{"formula": "Au1 La5 S8", "sg": "#82", "xc": "DFT-HSE06", "calculated band gap [eV]": 1.79}
{"formula": "Rb1 S1 Te1 Y1", "sg": "#160", "xc": "HISS", "calculated band gap [eV]": 2.35}
{"formula": "Ag4 Au4 S1 Se3", "sg": "#8", "xc": "DFT-HSE06", "calculated band gap [eV]": 1.57}
{"formula": "Hg1 O3 Sr2", "sg": "#166", "xc": "rev-vdW-DF2", "calculated band gap [eV]": 2.39}
{"formula": "SiGe", "sg": "Imm2", "xc": "TASK", "calculated band gap [eV]": 0.56, "observed": "Si0.5Ge0.5 (alloy, amorphous): optical gap = 1.43 eV (film, hydrogenated a-Si,Ge:H, about 50 at.% Ge, magnetron sputtered, Tauc plot)"}
{"formula": "Pb3Hg3SeTe5", "sg": "Pmm2", "case": "on the lattice of Cd3Hg3SeTe5", "xc": "DFT-PBEsol", "calculated band gap [eV]": 0.32}
{"formula": "hexagonal WSi2", "sg": "#180", "xc": "TASK", "calculated band gap [eV]": 0.21, "observed": "WSi2 (hexagonal, P6222): band gap = 0.4 eV (film, from temperature dependence of resistivity, resistivity versus temperature)"}
{"formula": "Ti2NbSi2", "sg": "P4/mbm", "case": "+1.5% uniaxial strain along [110]", "xc": "HSE12s+SOC", "calculated band gap [eV]": 0.00}
{"formula": "Au1 H2 K1", "sg": "#166", "xc": "DFT-PBEsol", "calculated band gap [eV]": 2.85}
{"formula": "As2 Cd2 K1 Rb1", "sg": "#12", "xc": "DFT-HSE06", "calculated band gap [eV]": 0.39}
{"formula": "As1 Cs1 Ga1 H1", "sg": "#156", "xc": "GW (G0W0@PBE)", "calculated band gap [eV]": 1.44}
{"formula": "In1 Ti1 Zr1", "sg": "#107", "xc": "DFT-HSE06", "calculated band gap [eV]": 0.00}